Calculated properties

| formula | symmetry | method | bulk modulus K [GPa] |
|---|---|---|---|
| Y6Fe4AgAu | I4/mmm, tetragonal | MACE-MPA-0 (machine-learned potential) | 49 |